GGA-PBE run on Fe₂Co₃ (#139) finished: DOS within ~0.2 eV of E_F = 0.690 states/eV per atom, spin polarisation near the Fermi level = -58.55 %, highest spin magnetic moment among all atomic sites = 2.721 μB
GGA-PBE run on Ni₂GeSi (#31), (100) face, 6.8 Å thin film finished: DOS within ~0.2 eV of E_F = 0.460 states/eV per atom
DFT-LDA run on YVSi₂ (#26) (remark: doubtful) finished: DOS within ~0.2 eV of E_F = 0.438 states/eV per atom
GGA-PBE run on Li₆AgZn (#166), (10-10) face, 3.9 Å thin film finished: DOS within ~0.2 eV of E_F = 0.449 states/eV per atom
GGA-PBEsol run on orthorhombic chromium monoboride, (001) face, 10.1 Å thin film finished: DOS within ~0.2 eV of E_F = 0.726 states/eV per atom, spin polarisation near the Fermi level = 5.83 %
GGA-PBE run on NbMn (#166), (10-10) face, 4.3 Å thin film (remark: doubtful) finished: DOS within ~0.2 eV of E_F = 1.556 states/eV per atom
GGA-PBEsol run on ZrCuSi₂ (#129), (100) face, 5.5 Å thin film finished: DOS within ~0.2 eV of E_F = 0.543 states/eV per atom
GGA-PBE run on HfTiC₂ (#166) finished: DOS within ~0.2 eV of E_F = 0.149 states/eV per atom
GGA-PBEsol run on B20 manganese monosilicide (#198), (001) face, 4.5 Å thin film finished: DOS within ~0.2 eV of E_F = 0.636 states/eV per atom, spin polarisation near the Fermi level = -22.79 %, highest spin magnetic moment among all atomic sites = 2.618 μB
GGA-PBEsol run on NiAs (nickel arsenide), (11-20) thin film, ca. 7 Å thick, outermost nickel exchanged for manganese finished: DOS within ~0.2 eV of E_F = 0.753 states/eV per atom, spin polarisation near the Fermi level = -20.43 %, highest spin magnetic moment among all atomic sites = 3.247 μB
DFT-LDA run on CoPd (Pmmn), (100) surface, 5.3 Å film finished: DOS within ~0.2 eV of E_F = 1.065 states/eV per atom, spin polarisation near the Fermi level = -71.96 %, highest spin magnetic moment among all atomic sites = 2.038 μB
DFT-LDA run on InBNSb (#160) finished: DOS within ~0.2 eV of E_F = 0.125 states/eV per atom